Computed values

Within DFT-r2SCAN, monoclinic BaSn₂Bi [Cm] is found to have a √⟨v_F²⟩ of 4.88 10⁵ m/s.